Calculated properties

| Compound | Case | Functional | Remark | Result |
|---|---|---|---|---|
| a-InGaZnO$_4$ (cooling rate 3 K/ps) | O atom (bonded to 3 In and 1 Ga; 3.34 Å from the defect) at interstitial H (charge +1; as a hydroxyl; nearest metals Zn at 2.4 Å, Zn at 2.5 Å, In at 2.6 Å, In at 2.8 Å and Ga at 3.3 Å) | LAK on r2SCAN geometries | such values missed their lab check; a learned potential made the glass | ¹⁷O C_Q 2.75 MHz |
| a free-standing (101) film of 8 cation layers cut from polar orthorhombic (Pca21) ZrO2 | polar axis c, at -1.5% biaxial strain, with 1 × (OH⁻ added on the positive face and H⁺ added on the negative face) per 36 Å² cell | r2SCAN+rVV10 | not checked against measurements | fraction of the bulk polar displacement present at the slab centre, along the bulk polar direction 110 %; absolute in-plane polar displacement of the cations with respect to the anions at mid-film 0.231 angstrom; out-of-plane cation displacement relative to the anions at the slab centre (towards the positive face) 0.241 angstrom |
| reaction CoCp(CO)2* + H* → Co(CO)2* + CpH* on Al/Co-terminated CoAl(110) | - | r2SCAN+rVV10//rev-vdW-DF2 | this method puts whole depositions too far uphill; the program warned about an electronic state; the energy of spin polarization is rev-vdW-DF2's; the slab's lower magnetic state isn't used | energy change of the surface reaction, each species adsorbed on its own 0.09 eV |
| bare W(110) versus hydroxylated monoclinic ZrO$_2$(-111), with 4.5 bridging OH per nm² | initial uptake of tetrakis(dimethylamido)hafnium after the inhibitor aniline (100 Pa; a layer with a one-molecule gap in each cell wherever it stays), precursor gas at 10 Pa | transition-state theory on optB88-vdW//r2SCAN+rVV10 (no better than guessing on published processes) | r2SCAN+rVV10 missed its lab check on sticking probabilities; first steps on ideal surfaces, not a film's selectivity; this approach missed its lab check on selectivity; uptake on W(110) may be too high | decadic logarithm of the uptake rate ratio r(W(110))/r(ZrO$_2$) at 150 °C 0.0 |